First-principles data

Calculations on Rb2WO(O2)F4 [Cmc2_1] with r2SCAN+rVV10 yield an E_f of -2.56 eV atom⁻¹.

With HSE06, we obtain for MgMnTa4O12 [Cmmm] an E_f of -2.87 eV atom⁻¹.

With r2SCAN+rVV10, we obtain for RbTcO3 [Pm-3m] an E_f of -1.76 eV atom⁻¹.

Calculations on Hf11WN16 [P-4] with HSE06 yield an E_f of -1.48 eV atom⁻¹.